Computed values

crystal & space group & system & theory & remark & result \\
\hline
Ba2ScZrO6 & Fm-3m & - & MS0 & - & average DOS within approximately ±0.4 eV of the Fermi level 0.683 states/eV per atom \\
Al3NiTi & Cmcm, no. 63 & - & MVS & - & average DOS within approximately ±0.4 eV of the Fermi level 0.600 states/eV per atom \\
rhombohedral CuLaO3 & - & S replacing O, on 1 of 24 sublattice sites & hybrid DFT (HSE06) & doubtful: the cells may differ in a second way, such as a distortion that only some of them made, so their differences needn't come from the stated change & average DOS within approximately ±0.4 eV of the Fermi level 0.047 states/eV per atom \\
α-AuTi & - & - & r2SCAN+rVV10 & - & average DOS within approximately ±0.4 eV of the Fermi level 0.521 states/eV per atom \\
CoMn & Pm-3m, no. 221 & - & DFT (PBEsol) & - & average DOS within approximately ±0.4 eV of the Fermi level 0.926 states/eV per atom; electron spin polarization in an energy window around EF 73.20 %; maximum site-projected spin moment 2.631 μ_B \\
Nb13Ti3 & Amm2, no. 38 & Sn replacing Nb (site 3 of 7), on 1 of 26 sublattice sites & DFT (PBEsol) & - & average DOS within approximately ±0.4 eV of the Fermi level 1.355 states/eV per atom \\
PdTeSe & P21/m & neutral Se interstitial, 48-atom cell & hybrid DFT (HSE06) & - & average DOS within approximately ±0.4 eV of the Fermi level 0.386 states/eV per atom \\
Bi2Sr4Sb & I-42d, no. 122 & Sn replacing Sb, on 1 of 4 sublattice sites & DFT (r2SCAN) & - & average DOS within approximately ±0.4 eV of the Fermi level 0.608 states/eV per atom \\
V3Mo2 & R-3m & neutral V-on-Mo antisite, 35-atom cell & DFT (PBEsol) & - & average DOS within approximately ±0.4 eV of the Fermi level 1.017 states/eV per atom \\
AlW2V3 & P4/mmm, no. 123 & neutral vanadium on the Al site, calculated in a cell of 24 atoms & DFT (r2SCAN) & - & average DOS within approximately ±0.4 eV of the Fermi level 0.861 states/eV per atom \\
Au4Ag5InSn2 & P3m1 & Zn substituting for Sn (site 1 of 2), 1 in 8 & r2SCAN+SOC & - & average DOS within approximately ±0.4 eV of the Fermi level 0.288 states/eV per atom \\
AgSnBi & F-43m & Mg substituting for Ag, 1 in 8 & TM & - & average DOS within approximately ±0.4 eV of the Fermi level 0.380 states/eV per atom \\